{"compound": "RuWTi2O8", "space_group": "Cm", "method": "PET-MAD-S 1.6 (machine-learned potential)", "remark": "without LO-TO splitting", "top zone-centre optical mode [1/cm]": 854}
{"compound": "KLaNb2Se6", "space_group": "P4/mmm", "method": "SevenNet-l3i5 (machine-learned potential)", "remark": "without LO-TO splitting", "top zone-centre optical mode [1/cm]": 247}
{"compound": "ordered Na0.25Cs0.75H", "space_group": "Pmmm", "method": "DFT (LDA)", "remark": "doubtful", "orientationally averaged effective hole mass (harmonic average) [mₑ]": 0.480}
{"compound": "LaAgSTe", "space_group": "P2_1/c", "system": "+1.6% biaxial strain in the (010) plane", "method": "MACE-MPA-0 (machine-learned potential)", "strain-induced change in total energy [meV atom⁻¹]": 3.320, "direction-averaged in-plane stress σip (positive for tension) [GPa]": 1.265}
{"compound": "ScGe2SbTe5", "space_group": "P3m1", "system": "+1% biaxial strain in the (0001) plane", "method": "rev-vdW-DF2", "average volume per atom [Å³/atom]": 29.5}
{"compound": "cubic spinel zinc gallate", "system": "+3.6% uniaxial strain along [111], other dimensions held", "method": "GFN1-xTB (tight binding)", "strain-induced change in total energy [meV atom⁻¹]": 6.757, "uniaxial normal stress (compression negative) [GPa]": 4.881}
{"compound": "Ni3Ag2CuSn2", "space_group": "Pmm2", "method": "DFT-PBEsol", "average volume per atom [Å³/atom]": 14.5}
{"compound": "GePb3C3Sn", "space_group": "Pm", "system": "+2% biaxial strain in the (100) plane", "method": "MACE-MPA-0 (machine-learned potential)", "strain-induced change in total energy [meV atom⁻¹]": 7.049, "direction-averaged in-plane stress σip (positive for tension) [GPa]": 2.567}
{"compound": "Ag2Se", "space_group": "Pn-3m", "method": "WC", "remark": "without LO-TO splitting", "top zone-centre optical mode [1/cm]": 275}
{"compound": "W6ZnSiSe6", "space_group": "P-6", "system": "+2.25% uniaxial strain along [0001]", "method": "GFN1-xTB (tight binding)", "DOS within ~0.4 eV of EF [states/eV per atom]": 0.137, "strain-induced change in total energy [meV atom⁻¹]": 8.998, "uniaxial normal stress (compression negative) [GPa]": 6.313}
{"compound": "ordered GaP0.5As0.5", "space_group": "Pmc2_1", "system": "+3.6% uniaxial strain along [010]", "method": "MACE-MPA-0 (machine-learned potential)", "strain-induced change in total energy [meV atom⁻¹]": 8.984, "uniaxial normal stress (compression negative) [GPa]": 3.550}
{"compound": "Ta10NiGa7", "space_group": "P-31m", "method": "DFT-PBE", "enthalpy of formation [eV atom⁻¹]": -0.24}
{"compound": "Pb3ZrSn2O9", "space_group": "P-3m1", "method": "MACE-MPA-0 (machine-learned potential)", "enthalpy of formation [eV atom⁻¹]": -1.86}
{"compound": "CdMgSSe", "space_group": "Pmm2", "method": "DFT-PBEsol", "average volume per atom [Å³/atom]": 25.3}
{"compound": "Ba3ZnP2S", "space_group": "P4/mmm", "method": "DFT-PBE", "orientationally averaged effective hole mass (harmonic average) [mₑ]": 0.362, "elastic tensor component C11 [GPa]": 63.53, "elastic tensor component C12 [GPa]": 26.64, "elastic tensor component C13 [GPa]": 11.11, "elastic tensor component C33 [GPa]": 86.80}
{"compound": "MnB2VO6", "space_group": "R-3", "method": "LDA+U", "DOS within ~0.2 eV of EF [states/eV per atom]": 0.330, "spin polarization ratio near the Fermi energy [%]": 100, "highest spin moment of any atom [μB]": 4.206}